* Al2C [P63/mmc]: r2SCAN+D3(BJ) lowest zone-center optical phonon frequency (negative if imaginary) 86.24 cm^-1
* NbPbNO2 [I4cm]: vdW-DF3-opt1 (remark: doubtful) conduction-band effective mass 0.61 m_e